r2SCAN run on Ba4LiZn in P4/mmm finished: lowest Γ-point phonon frequency excluding acoustic modes (imaginary reported as negative) = 24.79 cm-1
PET-OMat-S (machine-learned potential) run on Hf5Si in No. 155 finished: lowest Γ-point phonon frequency excluding acoustic modes (imaginary reported as negative) = 43.20 cm-1
MACE-MPA-0 (machine-learned potential) run on TiHf3CN2 in No. 107 finished: lowest Γ-point phonon frequency excluding acoustic modes (imaginary reported as negative) = 124.4 cm-1
HSE12s+SOC run on GaZn2Mo in No. 123 finished: lowest Γ-point phonon frequency excluding acoustic modes (imaginary reported as negative) = 157.4 cm-1
PET-OMat-S (machine-learned potential) run on antiperovskite PdFe3N finished: lowest Γ-point phonon frequency excluding acoustic modes (imaginary reported as negative) = 139.2 cm-1
r2SCAN run on BeHg5Se4Te2 in P3m1 finished: lowest Γ-point phonon frequency excluding acoustic modes (imaginary reported as negative) = 12.53 cm-1
r2SCAN+D3(BJ) run on Zr2PbAsTe2 in P-4m2 finished: lowest Γ-point phonon frequency excluding acoustic modes (imaginary reported as negative) = 66.40 cm-1
PET-OMat-S (machine-learned potential) run on Al3SbAs2 in No. 119 finished: lowest Γ-point phonon frequency excluding acoustic modes (imaginary reported as negative) = 69.95 cm-1
HSE06 run on 2H-copper aluminum dioxide, (10-10)-plane biaxial strain: +0.8% finished: lowest Γ-point phonon frequency excluding acoustic modes (imaginary reported as negative) = 75.36 cm-1
PET-OMat-S (machine-learned potential) run on MgCaK2As2 in No. 115 finished: lowest Γ-point phonon frequency excluding acoustic modes (imaginary reported as negative) = 70.71 cm-1
PET-OMat-S (machine-learned potential) run on Au4BaSb in No. 216 finished: lowest Γ-point phonon frequency excluding acoustic modes (imaginary reported as negative) = 38.45 cm-1
r2SCAN run on RhAgS2 in No. 164 finished: lowest Γ-point phonon frequency excluding acoustic modes (imaginary reported as negative) = 30.40 cm-1